DFT results

At the DFT-PBEsol level, Sc3Pd2Zn (P4/mmm) (remark: doubtful: the average over energy may be far from the value at the Fermi level itself, and can even change the other way) shows a DOS near E_F (about ±0.2 eV) of 0.639 states/eV per atom. According to r2SCAN+SOC, VZr2 (#191) has a DOS near E_F (about ±0.2 eV) of 0.775 states/eV per atom, a highest spin moment of any atom of 1.891 Bohr magnetons and a max. abs. orbital moment on a single atom of 0.045 Bohr magnetons. At the DFT-HSE06 level, indium(I) selenide (#164) (cell parameters taken from In2Te) shows a DOS near E_F (about ±0.2 eV) of 0.095 states/eV per atom. At the r2SCAN+SOC level, BaZn2AgSi (#107) shows a DOS near E_F (about ±0.2 eV) of 0.370 states/eV per atom. At the DFT-PBEsol level, MgYPdRh (#216) (cell parameters taken from MgYPdAu) (remark: doubtful: the average over energy may be far from the value at the Fermi level itself, and can even change the other way) shows a DOS near E_F (about ±0.2 eV) of 0.490 states/eV per atom. At the DFT-HSE06 level, Zr4MgSiC2 (#187) shows a DOS near E_F (about ±0.2 eV) of 0.361 states/eV per atom. At the DFT (LDA) level, In3N2 (#166) shows a DOS near E_F (about ±0.2 eV) of 0.135 states/eV per atom. At the WC level, CaPtZn2 (#123) shows a DOS near E_F (about ±0.2 eV) of 0.399 states/eV per atom.